Simulation summary

Q: What does HSE06 give for the (100) surface of CsNaTe (P4/nmm) (5.2 Å film)?
A: The calculated smallest valence-to-conduction band gap at the same k-point is 2.335 eV.